Computed values

1. Al3Pt2La2Mg (010) [Cm], d_slab = 10.8 Å: HSE06 hybrid DFT WF 3.78 eV